crystal & space group & case & observed & method & remark & result \\
\hline
H interstitial in amorphous In-Ga-Zn-O (In:Ga:Zn = 1:1:4) & - & 156-atom sample no. 3 & - & HSE06 (relaxed in HSE06) & a learned potential made the glass; not checked against measurements; the RPA puts such levels lower in energy & transition level below conduction band (+1/-1, between each charge's most stable site, counting only the hydride at -1) -0.77 eV; transition level below conduction band (+1/-1, between each charge's most stable site) -0.66 eV \\
single Ca atom on freestanding monolayer h-BN with one B vacancy & - & - & - & RPBE on r²SCAN+rVV10 geometries & the same calculation in r2SCAN+rVV10 missed its lab check & binding energy (at its deepest site, against the free atom, positive if bound) 6.64 eV; energy relative to the free atom (at the transition state for passing through) -3.48 eV; energy relative to an adatom on the pristine sheet (at its deepest site) -6.73 eV; energy relative to an adatom on the pristine sheet (at the transition state for passing through) -3.58 eV \\
amorphous In-Ga-Zn-O (In:Ga:Zn = 10:1:1) & - & In atom (bonded to 5 O; 3.57 Å from the defect) at interstitial H (charge -1; as a hydroxyl; nearest metals In at 2.6 Å, Zn at 2.6 Å, In at 2.7 Å, In at 2.8 Å and Zn at 2.9 Å) & - & DFT-r2SCAN & such values missed their lab check, which had only other elements; a learned potential made the glass; it may ionize in a larger cell; metals trap two of the electrons, and in HSE06 such forms are almost never as stable as charge +1 & quadrupole coupling C_Q of ¹¹⁵In -264 MHz; field-gradient asymmetry η 0.67 \\
bare (101)-oriented anatase TiO$_2$ substrate & - & ordered monolayer of the amine C18H39N (R-NH2 → RNH2*, R = octadecyl), 3.45 molecules per nm², 2 per cell & - & rev-vdW-DF2 & this kind of calculation missed its lab check; such changes were mostly too negative & change in work function on coating (the step in the vacuum level, with no band bending) -2.18 eV \\
V_O defect in the interface region of a-HfO$_2$ on a-In$_3$GaZn$_2$O$_8$ & - & 3.9 Å into the amorphous In3GaZn2O8 from interface 2, at a site bonded to 4 In & - & DFT-HSE06 & one site in one model & net spin moment (charge state +1) 1 μB; shortest distance across the vacancy, In-In (charge state +1) 3.31 Å; largest Hirshfeld spin of one atom, on In (charge state +1) 0.23 μB \\
dissociation of adsorbed CH$_3$NH$_2$ into adsorbed CH$_3$NH and H on the Al/Rh-terminated RhAl(110) surface & - & - & - & optB88-vdW//rev-vdW-DF2 & not checked against measurements & reaction energy (each species adsorbed separately) -0.01 eV \\
anatase TiO$_2$:Ba (2 Ba replacing Ti, 2 O vacancies, 8-formula-unit cell) & - & lowest arrangement found, stress-free, space group P-1, the ideal anatase cell's axes a ≤ b, single domain at 0 K and fixed strain & - & DFT-PBEsol & the same calculation in r2SCAN+rVV10 missed its lab check; the anatase cell is probably only metastable & mean static permittivity 16.6; static permittivity along a 18.7; static permittivity along b 13.3; static permittivity along c 17.6 \\
ReBe2 & P63/mmc & - & a = 4.36, c = 7.1 Å (C14) & DFT-r2SCAN & - & lattice constant a 4.3567 Å; lattice constant c 7.1087 Å \\
a-InGaZnO$_4$ obtained at a quenching rate of 3 K ps⁻¹ & - & Ga atom (bonded to 4 O; 3.50 Å from the defect) at an O vacancy (charge 0; the missing O was bonded to 1 In and 2 Ga; nearest metals Ga at 1.7 Å, In at 1.9 Å, Ga at 2.4 Å, In at 3.3 Å and Ga at 3.4 Å) & - & LAK on r²SCAN geometries & such values missed their lab check; a learned potential made the glass & quadrupole coupling C_Q of ⁷¹Ga 16.1 MHz \\
β-Si3N4(0001) with 6.0 NH2 and 6.0 NH per nm² & - & band of the Hf-O stretch of O bonded to C and Hf (mixed with the torsion of NH2 bonded to Si; one mode per cell) at the reacting site after the step N-H* + Hf(MeCp)2Me(OMe) → N-Hf(MeCp)2(OMe)* + CH4, 1.5 nm² cell & - & DFT-PBEsol & not checked against measurements; the product may have lower forms; less sure, as it couples to atoms that were held; rough, from few k-points & infrared intensity (per cell, summed over both in-plane directions) 65 km/mol \\
zincblende cadmium monosulfide & F$\bar{4}$3m & interstitial Zn, with the pure elements as reservoirs & - & DFT-HSE06 & a lower state may be missing; not checked against measurements & formation energy with Fermi level in mid gap -0.06 eV; most stable charge with Fermi level in mid gap 2 e; formation energy with Fermi level at valence band top (charge +2) -2.16 eV \\
h-boron nitride & - & interstitial Ar & - & DD-RSH-CAM & - & distance from the Ar atom to its nearest neighbour, B (charge 0) 2.55 Å \\
Ru_1 on Ta(100) & - & - & - & transition-state theory on PBEsol with r²SCAN+rVV10's prefactor & the same calculation in r2SCAN+rVV10 missed its lab check on barriers & rate per path of hopping in the easiest direction (25 °C) 9.9e-20 s⁻¹; rate per path of hopping in the easiest direction (100 °C) 2.1e-13 s⁻¹; rate per path of hopping in the easiest direction (250 °C) 3.5e-06 s⁻¹; rate per path of hopping in the easiest direction (400 °C) 0.035 s⁻¹ \\
bare Mo(110) & - & reaction Ru(tmm)(CO)3 → Ru(tmm)(CO)3* (between the inhibitors; Ru(tmm)(CO)3 = tricarbonyl(trimethylenemethane)ruthenium) at a full inhibitor layer of (dimethylamino)trimethylsilane (bound by SiMe3(NMe2) → SiC5H14N* + ½ H2; 2.0 per nm²), 1.54 nm² cell & - & optB88-vdW//r²SCAN+rVV10 & not checked against measurements; the inhibitors move aside, over an unknown barrier & reaction energy (from the separated reactants to the adsorbed products) -4.05 eV \\
CH$_3$CHCH$_3$* → CH$_3$CHCH$_2$* + H* step on the Al-terminated γ-TiAl(110) slab & - & - & - & r²SCAN+rVV10//rev-vdW-DF2 & the same calculation in rev-vdW-DF2 missed its lab check; the slab's lower magnetic state isn't used & activation barrier from the adsorbed reactant 0.97 eV \\
the gas-phase ion-pair formation e⁻ + Ni(CO) → Ni⁻ + CO⁺ + e⁻ & - & - & - & CCSD(T)//ωB97X-D3(BJ) & not checked against measurements; some of this molecule's thresholds have a large triples correction & thermochemical threshold energy at 0 K 14.83 eV \\
phosphosilicate glass with one P to eight Si (modelled as Si32P4O74) & - & reaction Si-O + HF → Si-F + H-O of one molecule with one Si-O bond, at one 1.62 Å bond picked as typical, with the attacked Si bonded to 4 O, and the leaving O to 2 Si at an angle of 148° to the bond & - & rev-vdW-DF2 on r²SCAN+rVV10 geometries & not checked against measurements; the glass is a bond-switching model & energy of the molecule beside the bond before it reacts (relative to the free gas and the empty glass) -0.23 eV \\
gaseous MoCl2(OEt)⁻ & - & quintet, anion of: dichloro(ethoxo)molybdenum & - & B2GP-PLYP-D3(BJ)//ωB97X-D3(BJ) & - & electronic energy of the triplet relative to the quintet 0.46 eV \\
the first transition state in the aqueous cleavage of the Si-N bond of Si(NH2)2F-NHSiH3 (a cluster model of silicon nitride) by H3PO4 & - & 6 further explicit waters, etchant at 1 mol/L, associative path; at this point: Si-O forms & - & B3LYP-D4/C-PCM & - & Si-N distance (bond to the leaving group) 1.690 Å; magnitude of the imaginary frequency 58 cm-1; Si-O distance (forming bond) 2.912 Å; angle between the forming bond and the bond to the leaving group 77 degrees \\
gaseous IrHF2⁻ & - & doublet, anion of: difluorohydridoiridium & - & ωB97X-D3(BJ) & - & Ir-H distance 1.535 Å; Ir-F distance (center to ligand) 1.960 Å; F-Ir-F angle 172 degrees; F-Ir-H angle 94 degrees \\
wurtzite-type AlN with lutetium substituted on 8.33% of the cation sites & - & (0001) film at -1% biaxial strain, one quasi-random Al44Lu4N48 cell & - & DFT-PBEsol & the same calculation in r2SCAN+rVV10 missed its lab check & optical permittivity perpendicular to c 4.78; optical permittivity along c 5.02 \\
surface step NH$_3$* + F* → NH$_2$* + HF* on δ-Ni$_2$Si(100) terminated by Ni, with Miller indices referred to axes b < a < c & - & - & - & rev-vdW-DF2 & - & N-H distance in the transition state (breaking bond) 2.50 Å; H-F distance in the transition state (forming bond) 0.94 Å; magnitude of the transition state's imaginary frequency (rigid slab) 264 cm-1; net Bader charge on the adsorbate in the transition state -0.66 e; zero-point correction to the forward barrier -0.09 eV \\
Al2Ti & Cmmm & (011) top surface, current along [100], single crystal with fully diffuse surfaces, with the a axis shorter than b & - & r²SCAN + a Boltzmann size-effect model & not checked against measurements; its bulk resistivity comes from a calculation that missed its lab check & thin-film resistivity at 295 K (5 nm thick) 22.6 μΩ cm; thin-film resistivity at 295 K (10 nm thick) 17.3 μΩ cm; thin-film resistivity at 295 K (20 nm thick) 14.6 μΩ cm \\
bare Ru(0001) & - & band of the antisymmetric C-H stretch of CH3 bonded to N (2 modes per cell) at the reacting site before the step NMe2* + H* → HNMe2 (earlier: HNMe2 dissociates at a bond to H), 1.0 nm² cell & - & DFT-PBEsol & not checked against measurements & infrared intensity (per cell, field normal to the surface) 0.0 km/mol \\